Computed values

Q: What does DFT (PBE) give for IrNi5Pd2Si8 (Pm)?
A: The density of states within about 0.4 eV of the Fermi level is 0.307 states/eV per atom.